Crystal & Case & Theory & Remark & Result \\
\hline
F-doped 2H-MoSe2 (P63/mmc, 6.25% of Se sites substituted, 2.0×10²¹ cm⁻³) & bulk layered crystal, periodic array of neutral dopants, at the undoped r2SCAN+rVV10 lattice, site symmetry m, no spin-orbit coupling & HSE06 on r²SCAN+rVV10 geometries & not checked against measurements; another form is close in energy, and other methods may prefer it; the conduction band edge is ill-defined & shift of the lowest majority-spin component of the split CBM relative to the undoped CBM -0.078 eV; spectral weight of the lowest majority-spin level of the split conduction band minimum 28 %; energy shift upon doping of the second-lowest majority-spin level of the split conduction band minimum 0.000 eV; majority-spin spectral weight of the second-lowest level of the split bottom of the conduction band 19 %; change on doping of the energy of the third-lowest level split off the conduction band edge, majority-spin channel 0.111 eV; majority-spin weight of the third-lowest level split from the CBM 18 % \\
P63mc 4H-SiC with 6.25% Ti occupancy of the Si sublattice (3.0×10²¹ cm⁻³) & periodic array of neutral dopants, site beside 4 C (quasi-cubic), at the undoped r2SCAN lattice, site symmetry 3m, no spin-orbit coupling & DFT-r2SCAN & not checked against measurements; another form is close in energy, and other methods may prefer it & ΔEC on doping, lowest sublevel of the split edge -0.141 eV; spectral weight of the lowest level of the split conduction band edge 27 %; doping-induced shift of the second-lowest level of the split conduction band edge -0.085 eV; spectral weight of the second-lowest level formed by splitting of the conduction band edge Ec 23 %; change in energy on doping of the third-lowest component of the split conduction band edge -0.041 eV; percentage spectral weight of the third-lowest split CBM level 22 % \\
bulk SiGe (F-43m) in which Mn substitutes for 6.25% of the Ge (N_Mn = 1.5×10²¹ cm⁻³) & ordered alloy, periodic array of neutral dopants, at the undoped r2SCAN lattice, no spin-orbit coupling & LAK on r²SCAN geometries & not checked against measurements; its carriers are neither clearly free nor bound & spin-down (minority) shift on doping of the lowest branch of the split conduction band edge -0.155 eV; weight of the conduction band minimum (CBM) state in its lowest split level, minority spin 66 %; energy shift on doping of the second-lowest component of the split conduction band minimum in the minority-spin channel 0.637 eV; minority-spin spectral weight of the second-lowest level of the split conduction band edge 18 % \\
hexagonal 2H-MoS2 (P63/mmc) with S sites 2.08% occupied by Te (7.7×10²⁰ dopants/cm³) & bulk layered crystal, periodic array of neutral dopants, at the undoped r2SCAN+rVV10 lattice, no spin-orbit coupling & r²SCAN on r²SCAN+rVV10 geometries & not checked against measurements & ΔEC on doping, lowest sublevel of the split edge -0.041 eV; spectral weight of the lowest level of the split conduction band edge 79 %; doping-induced shift of the second-lowest level of the split conduction band edge 0.039 eV; spectral weight of the second-lowest level formed by splitting of the conduction band edge Ec 19 % \\
HfS2 (P-3m1) with Ta on 11.1% of the Hf sites (1.7×10²¹ cm⁻³) & bulk layered crystal, periodic array of neutral dopants, at the undoped r2SCAN+rVV10 lattice, no spin-orbit coupling & HSE06 on r²SCAN+rVV10 geometries & not checked against measurements; its carriers are neither clearly free nor bound; the conduction band edge is ill-defined & shift of the lowest majority-spin component of the split CBM relative to the undoped CBM -0.473 eV; spectral weight of the lowest majority-spin level of the split conduction band minimum 71 %; energy shift upon doping of the second-lowest majority-spin level of the split conduction band minimum 0.304 eV; majority-spin spectral weight of the second-lowest level of the split bottom of the conduction band 10 %; change on doping of the energy of the third-lowest level split off the conduction band edge, majority-spin channel 0.458 eV; majority-spin weight of the third-lowest level split from the CBM 17 % \\
2H-WS2 (P63/mmc) with I on 1% of the S sites (3.7×10²⁰ cm⁻³) & bulk layered crystal, periodic array of neutral dopants, at the undoped r2SCAN+rVV10 lattice, no spin-orbit coupling & r²SCAN on r²SCAN+rVV10 geometries & not checked against measurements; its carriers are neither clearly free nor bound; the conduction band edge is ill-defined & ΔEC on doping, lowest sublevel of the split edge -0.117 eV; spectral weight of the lowest level of the split conduction band edge 61 %; doping-induced shift of the second-lowest level of the split conduction band edge 0.022 eV; spectral weight of the second-lowest level formed by splitting of the conduction band edge Ec 19 %; change in energy on doping of the third-lowest component of the split conduction band edge 0.084 eV; percentage spectral weight of the third-lowest split CBM level 13 % \\
Fd-3m Si with [Ti_Si] = 1.5×10²¹ cm⁻³ (3.12% of lattice sites) & periodic array of neutral dopants, at the undoped r2SCAN lattice, no spin-orbit coupling & HSE06 on r²SCAN geometries & not checked against measurements & ΔEC on doping, lowest sublevel of the split edge -0.120 eV; spectral weight of the lowest level of the split conduction band edge 66 %; doping-induced shift of the second-lowest level of the split conduction band edge 0.414 eV; spectral weight of the second-lowest level formed by splitting of the conduction band edge Ec 7 %; change in energy on doping of the third-lowest component of the split conduction band edge 0.754 eV; percentage spectral weight of the third-lowest split CBM level 15 % \\
selenium-doped InSb (F-43m) with a dopant concentration of 4.5×10²⁰ atoms/cm³ (3.12% of the antimony replaced) & periodic array of neutral dopants, at the undoped r2SCAN+rVV10 lattice, no spin-orbit coupling & HSE06 on r²SCAN geometries & not checked against measurements & ΔEC on doping, lowest sublevel of the split edge -0.194 eV; spectral weight of the lowest level of the split conduction band edge 89 %; doping-induced shift of the second-lowest level of the split conduction band edge 0.523 eV; spectral weight of the second-lowest level formed by splitting of the conduction band edge Ec 8 % \\